DFT results

crystal, system, functional, remark, E_ads of the molecule (negative = bound) [eV]
a-SiO₂ (4.1 OH/nm²), "triethylaluminium adsorbed, 1.45 nm² periodic slab model", optB88-vdW//r²SCAN+rVV10, not checked against measurements; one patch of a glass that a learned potential made; the slab has a lower form, -1.23